Calculated properties

r²SCAN gives Na2CdGeTe2Se2 [C2, no. 5] a calculated band gap of 1.0 eV.
HSE predicts that In2Ga3P2Sb3 [R3m, no. 160] has a calculated band gap of 0.0 eV.
r²SCAN-L predicts that HfTaCoNi [Amm2] has a calculated band gap of 0.0 eV.
HISS gives Si4S7O [P1, no. 1] (with the lattice vectors of Ge4S7O) a calculated band gap of 4.3 eV.